According to PBE, orthorhombic HfPdSi (space group Pnma) (at 10 GPa) has a frequency of the lowest Γ-point optical mode (negative values denote imaginary frequencies) of 102.9 cm⁻¹. According to MACE-MPA-0 (machine-learned potential), monoclinic Ge3Si (space group C2/m) has a frequency of the lowest Γ-point optical mode (negative values denote imaginary frequencies) of 74.40 cm⁻¹.